Computed values

The (100) surface of LiCdPSe4 (I-4) (12.4 Å film) was studied in r2SCAN+D3(BJ), where its electron affinity equals 3.9 eV. a (001)-oriented anticotunnite magnesium silicide surface (4.0 Å thick film) was studied in hybrid DFT (HSE06), where its electron affinity equals 2.8 eV. Within rVV10, an ultrathin sheet of Mo2S2SeTe (C2/m) (1-layer) (remark: doubtful) is found to have an electron affinity of 3.8 eV. a (110)-oriented YAgS2 surface (C2/m) (11.5 Å thick film) was studied in DFT (r2SCAN), where its electron affinity equals 3.1 eV. Within r2SCAN+SOC, a (11-20)-oriented SrCuP surface (P-6m2) (10.1 Å thick film) is found to have an electron affinity of 2.8 eV. Within hybrid DFT (HSE06), a (101)-oriented KGaPo2 surface (I4/mcm) (11.0 Å thick film) is found to have an electron affinity of 3.3 eV. a (100)-oriented SnHg3S4 surface (I-42m) (6.0 Å thick film) was studied in hybrid DFT (HSE06), where its electron affinity equals 3.8 eV. A sheet of InGaSSe2 (R3m) (1 layer) was studied in rev-vdW-DF2 (remark: doubtful), where its electron affinity equals 4.5 eV. Within SOGGA, a (010)-oriented Cd3SeTe2 surface (Cc) (20.2 Å thick film) is found to have an electron affinity of 4.4 eV. a (010)-oriented Ba2MgAl2As4 surface (C2/m) (4.0 Å thick film) was studied in HSE12, where its electron affinity equals 2.0 eV. Within DFT-PBEsol, a (100)-oriented ordered Mg0.75Zn0.25O surface (Imm2) (7.0 Å thick film) is found to have an electron affinity of 2.9 eV. Within N12-SX, a film, in (110) orientation, of lithium chloride (around 12 angstroms thick, outermost lithium swapped out for silver) is found to have an electron affinity of 3.4 eV. Within r2SCAN+rVV10, a (001)-oriented Sr2SnS3 surface (C2/c) (7.9 Å thick film) is found to have an electron affinity of 1.5 eV. a (100)-oriented α-cristobalite germanium dioxide surface (P41212) (10.0 Å thick film) was studied in hybrid DFT (HSE06), where its electron affinity equals 4.2 eV. Within r2SCAN+rVV10, an ultrathin sheet of zinc molybdate (C2/c) (1-layer) is found to have an electron affinity of 4.6 eV. Within DFT-PBEsol, the (101) surface of PbSnSe2 (P4/nmm) (8.0 Å film) is found to have an electron affinity of 3.6 eV. a (11-20)-oriented cadmium cyanamide surface (R-3m) (15.9 Å thick film) was studied in r2SCAN+D3(BJ), where its electron affinity equals 2.5 eV. An ultrathin sheet of aluminum thiophosphate (C2/m) (1-layer) was studied in r2SCAN+D4, where its electron affinity equals 3.8 eV. A film, in (110) orientation, of indium phosphide (around 10 angstroms thick, outermost phosphorus swapped out for arsenic) was studied in DFT-PBEsol, where its electron affinity equals 4.1 eV. The neutral point defect Bi_{I} in a sheet of Bi2O2BrI (simulation box of 24 atoms) was studied in r2SCAN+D4 (remark: doubtful), where its electron affinity equals 5.4 eV. a (100)-oriented orthorhombic bismuth ferrite surface (8.3 Å thick film) was studied in hybrid DFT (HSE06) (remark: not the ground state), where its electron affinity equals 4.0 eV. The (11-20) surface of InGa3N2As2 (P3m1) (5.4 Å film) was studied in hybrid DFT (HSE06), where its electron affinity equals 4.2 eV. Within DFT (r2SCAN), a film, in (100) orientation, of CaAl2Se4 (about 7 Å thick, orientation given in the ordered crystal's axes, with sulfur in place of the outermost selenium) is found to have an electron affinity of 2.8 eV. The neutral point defect N_{C} in a sheet of CoC4N2H4Cl2 (simulation box of 26 atoms) was studied in HSEsol (remark: doubtful), where its electron affinity equals 3.7 eV.